First-principles data

When the reaction [C5H13O2Si]* + Mo(NtBu)2(NMe2)2 → NMe2* + [C5H13O2Si]Mo(NtBu)2(NMe2)* (Mo(NtBu)2(NMe2)2 = bis(tert-butylimido)bis(dimethylamido)molybdenum) at a full inhibitor layer of trimethoxy(propyl)silane (bound by Si(nPr)(OMe)3 → SiC5H13O2* + CH2O* + ½ H2; 2.0 per nm²) on clean Mo(110) surface (lateral cell area 1.54 nm², under 10 Pa of gas) is calculated with transition-state theory on r2SCAN+rVV10 (remark: not checked against measurements; from a constrained structure, not a true saddle; with estimated vibrations), the log₁₀ of the Arrhenius prefactor for the surface reaction starting from the adsorbed state, in s⁻¹, at 250 °C is 9.5.

We ran rev-vdW-DF2//r2SCAN+rVV10 on the reaction [C6H6N]* + Hf(OiPr)4 → OiPr* + [C6H6N]Hf(OiPr)3 (Hf(OiPr)4 = tetraisopropoxohafnium) at a full inhibitor layer of aniline (bound by aniline + OH* → C6H6N* + H2O; 4.2 per nm²) on amorphous HfO2 with 6.7 OH per nm² (1.19 nm² cell) (remark: not checked against measurements; from a constrained structure, not a true saddle; one patch of a glass that a learned potential made) and found that its transition-state energy relative to the separated reactants is 0.97 eV.

When the reaction O-[C3H9Si]* + Cu(hfac)2 → O-Cu(hfac)* + [C3H9Si]hfac (Cu(hfac)2 = bis(hexafluoroacetylacetonato)copper) at a full inhibitor layer of (dimethylamino)trimethylsilane (bound by SiMe3(NMe2) + H* → SiC3H9* + C2H7N; 2.8 per nm²) on amorphous SiO2 with 4.1 OH per nm² (1.45 nm² cell, gas at 10 Pa) is calculated with transition-state theory on HSE06-D3(BJ)//r2SCAN+rVV10 (remark: not checked against measurements; crowded by its periodic images; one patch of a glass that a learned potential made; the slab has a lower form; with estimated vibrations), the log10 of the net rate per site in s⁻¹ at 150 °C, ignoring competing reactions is -27.9, the log10 of the net rate per site in s⁻¹ at 250 °C, ignoring competing reactions is -23.2 and the log10 of the net rate per site in s⁻¹ at 350 °C, ignoring competing reactions is -19.9.

When the reaction Si2Cl6 → Si(SiCl3)Cl2* + Cl* at a full inhibitor layer of butanethiol (bound by BuSH → C4H9S* + ½ H2; 6.1 per nm²) on clean W(110) surface (1.48 nm² surface unit cell) is calculated with rev-vdW-DF2//r2SCAN+rVV10 (remark: not checked against measurements; from a constrained structure, not a true saddle; the inhibitors move aside, over an unknown barrier), the transition-state energy relative to the separated reactants is 2.85 eV, the activation energy from the adsorbed state is 3.15 eV and the increase in TS energy caused by the inhibitor, relative to the uninhibited surface, each at its best site is 3.42 eV.

When Mo(CO)6 adsorbed on a full inhibitor layer of 1-hexyne (bound by BuCCH → C6H9* + ½ H2; 5.6 per nm²), less one molecule per cell, on pristine (100) surface of TiN (1.78 nm² surface unit cell) is calculated with transition-state theory on r2SCAN+rVV10 (remark: not checked against measurements; with estimated vibrations), the E_a(molecular desorption, 250 °C) in the Arrhenius rate law is 0.52 eV, the log10 of the desorption prefactor of the molecularly adsorbed species in s⁻¹ at 250 °C is 16.4, the log10 of the rate coefficient for molecular desorption in s⁻¹ at 150 °C is 10.2, the log10 of the rate coefficient for molecular desorption in s⁻¹ at 250 °C is 11.4 and the log10 of the rate coefficient for molecular desorption in s⁻¹ at 350 °C is 12.2.

When the reaction Ru(tmm)(CO)3 → C7H5O3Ru* + H* (by C-H scission; Ru(tmm)(CO)3 = tricarbonyl(trimethylenemethane)ruthenium) at a full inhibitor layer of butanoic acid (bound by nPrCOOH → C4H7O2* + ½ H2; 6.3 per nm²) on clean Ru(0001) surface (lateral cell area 1.57 nm², under 10 Pa of gas) is calculated with transition-state theory on rev-vdW-DF2//r2SCAN+rVV10 (remark: not checked against measurements; from a constrained structure, not a true saddle; the final products' energy is unknown; the inhibitors move aside, over an unknown barrier; with estimated vibrations), the log10 of the net rate per site in s⁻¹ at 150 °C, ignoring competing reactions is -85.3, the log10 of the net rate per site in s⁻¹ at 250 °C, ignoring competing reactions is -69.2 and the log10 of the net rate per site in s⁻¹ at 350 °C, ignoring competing reactions is -58.3.

When the reaction HfCp(NMe2)3 → C11H22HfN3* + H* (by C-H scission; HfCp(NMe2)3 = (cyclopentadienyl)tris(dimethylamido)hafnium) on clean Cu(100) surface (1.01 nm² surface unit cell) is calculated with optB88-vdW//r2SCAN+rVV10 (remark: r2SCAN+rVV10 missed its lab check on barriers; crowded by its periodic images), the transition-state energy relative to the separated reactants is -0.07 eV.